Simulation summary

titanium-doped germanium (Fd-3m) with a substitutional dopant concentration of 3.4×10²⁰ cm⁻³ (0.781 at.%), periodically repeated neutral impurity with -43m point symmetry, at the pure host's r2SCAN lattice constants by r2SCAN (remark: not checked against measurements) => mean nearest-neighbour distance of titanium 2.516 Å, Ti off-center displacement 0.00 Å, mean nearest-neighbour distance at the substitution site in the pristine host 2.458 Å